amorphous HfO2 with 6.7 OH/nm², reaction Hf(NEtMe)4 → Hf(NEtMe)3* + NEtMe* (Hf(NEtMe)4 = tetrakis(ethylmethylamido)hafnium), 1.19 nm² supercell / r2SCAN+rVV10 (remark: one patch of a glass that a learned potential made) / Bader partial charge on the reacting O atom in the transition-state structure -1.33 e / Bader partial charge on the reacting N atom in the transition-state structure -1.24 e
amorphous SiO2 with 4.1 OH per nm², reaction O-[C10H23Si]* + Hf(NMe2)4 → O-Hf(NMe2)3* + [C10H23Si]NMe2 (Hf(NMe2)4 = tetrakis(dimethylamido)hafnium) at a full inhibitor layer of (dimethylamino)dimethyl(octyl)silane (bound by SiMe2(nOct)(NMe2) + H* → SiC10H23* + C2H7N; 2.8 per nm²), less one molecule per cell,, 1.45 nm² cell / r2SCAN+rVV10 (remark: an unconfirmed saddle; one patch of a glass that a learned potential made; the reference layer relaxed to a lower form; the slab has a lower form) / Bader partial charge on the reacting O atom in the transition-state structure -1.68 e / Bader partial charge on the reacting Si atom in the transition-state structure 2.94 e / Bader partial charge on the reacting Hf atom in the transition-state structure 2.45 e / Bader partial charge on the reacting N atom in the transition-state structure -1.23 e